DFT results

## gas-phase ion-pair formation e⁻ + SiH3(OtBu) → SiH2(OtBu)⁺ + H⁻ + e⁻
CCSD(T)//ωB97X-D3(BJ) results
remark: not checked against measurements
thermochemical threshold at 0 K: 9.85 eV

## electron-impact dissociative attachment of MoCl$_{3}$I gas forming MoCl$_{2}$I and Cl⁻
ωB97M-V//ωB97X-D3(BJ) results
remark: not checked against measurements
thermochemical threshold at 0 K: -0.24 eV

## EI fragmentation BeS + e⁻ → S⁺ + Be + 2e⁻ in the gas phase
CCSD(T)//ωB97X-D3(BJ) results
remark: not checked against measurements
thermochemical threshold at 0 K: 13.42 eV

## Cl⁻ + SiI$_{2}$⁺ ion-pair channel of gas-phase SiClI$_{2}$ under electron impact
PBE0-D3(BJ)//ωB97X-D3(BJ) results
remark: not checked against measurements
thermochemical threshold at 0 K: 8.14 eV